Calculated properties

When the reaction SiHCl3(g) → SiCl3* + H* (dissociative adsorption) at neighbouring atoms of two dimers in one row (bare Ge and bare Ge) on 2×1 reconstruction of the clean Ge(001) surface (2.56 nm² surface cell) is calculated with r2SCAN+rVV10, the interatomic distance of the newly created Si-Ge bond in the reaction product is 2.35 Å and the interatomic distance of the newly created H-Ge bond in the reaction product is 1.54 Å.
We ran r2SCAN+rVV10 on the reaction SiHCl3(g) → SiHCl2* + Cl* (dissociative adsorption; the two halves go to the two atoms of one dimer) at whichever two nearby dimer atoms give the lowest path (bare Ge and bare Ge) on clean Si(001)-2×1 with its top two layers of Ge (2.36 nm² surface cell) and found that its interatomic distance of the newly created Si-Ge bond in the reaction product is 2.36 Å and its interatomic distance of the newly created Cl-Ge bond in the reaction product is 2.20 Å.